Simulation summary

At the r²SCAN level, ScTaO4 (scandium tantalate) (Pc) (+1% biaxial strain in the (010) plane) shows a strain-induced change in total energy of 1.011 meV/atom and an average of the two in-plane principal stresses (tension taken as positive) of 1.956 GPa.
At the PET-OMAD-S (machine-learned potential) level, MoTiN2 (P6_3/mmc) (-2% biaxial strain in the (0001) plane) shows a strain-induced change in total energy of 16.20 meV/atom and an average of the two in-plane principal stresses (tension taken as positive) of -14.20 GPa.
At the rev-vdW-DF2 level, Sn5O6 (P2_1/c) (+3.6% uniaxial strain along [001]) shows a strain-induced change in total energy of 4.287 meV/atom and a uniaxial tensile stress (negative in compression) of 2.287 GPa.
According to PET-OMat-S (machine-learned potential), ordered NbAs0.25P0.75 (C2) (-2.4% uniaxial strain along [010]) has a strain-induced change in total energy of 5.693 meV/atom and a uniaxial tensile stress (negative in compression) of -4.514 GPa.
According to SevenNet-l3i5 (machine-learned potential), MgCdTe2 (P-4m2) (+1.2% uniaxial strain along [001]) has a strain-induced change in total energy of 0.314 meV/atom and a uniaxial tensile stress (negative in compression) of 0.240 GPa.
At the PET-OMat-S (machine-learned potential) level, NbTiSi4 (Amm2) (-1.5% uniaxial strain along [001]) shows a strain-induced change in total energy of 1.807 meV/atom and a uniaxial tensile stress (negative in compression) of -2.646 GPa.
At the SevenNet-0 (machine-learned potential) level, CoAl (cobalt aluminide) (Cm) (+1% biaxial strain in the (010) plane) shows a strain-induced change in total energy of 1.190 meV/atom and an average of the two in-plane principal stresses (tension taken as positive) of 1.605 GPa.
According to MACE-MPA-0 (machine-learned potential), ordered ZnGe0.5Si0.5N2 (P2_1) (-3% uniaxial strain along [100], other dimensions held) has a strain-induced change in total energy of 10.31 meV/atom and a uniaxial tensile stress (negative in compression) of -9.956 GPa.
According to r²SCAN, a sheet of SnGeHf2O6 (+1.5% biaxial strain in its plane) (remark: doubtful: two programs disagree under PBEsol) has a strain-induced change in total energy of 4.900 meV/atom.
At the rev-vdW-DF2 level, ordered W0.25Mo0.75Se0.5Te1.5 (Pm) (-0.5% biaxial strain in the (001) plane) shows a strain-induced change in total energy of 0.675 meV/atom and an average of the two in-plane principal stresses (tension taken as positive) of -0.828 GPa.
At the MEAM (force field) level, Ni6CoMn (P4/mmm) (-2% uniaxial strain along [001]) shows a strain-induced change in total energy of 1.970 meV/atom and a uniaxial tensile stress (negative in compression) of -2.789 GPa.
At the GGA-PBE level, a 2D sheet of VAlSe4 (+1.5% biaxial strain in its plane) shows a strain-induced change in total energy of 3.481 meV/atom and a mean normal membrane stress (tension positive) of 1.104 N/m.
According to MACE-MPA-0 (machine-learned potential), CuZn (R-3m) (+0.75% biaxial strain in the (0001) plane) has a strain-induced change in total energy of 0.849 meV/atom and an average of the two in-plane principal stresses (tension taken as positive) of 1.361 GPa.
According to MACE-MPA-0+D3(BJ) (machine-learned potential), NaBH8O7 (P-1) (-1% biaxial strain in the (001) plane) has a strain-induced change in total energy of 0.277 meV/atom and an average of the two in-plane principal stresses (tension taken as positive) of -0.504 GPa.
According to GGA-PBEsol, SnTaBa2O6 (P4/mmm) (+3.6% biaxial strain in the (001) plane) (remark: doubtful) has a strain-induced change in total energy of 34.57 meV/atom.
According to PBE+D4, ordered Ga0.75In0.125Al0.125N (P-42m) (+1% biaxial strain in the (001) plane) has a strain-induced change in total energy of 1.761 meV/atom and an average of the two in-plane principal stresses (tension taken as positive) of 2.292 GPa.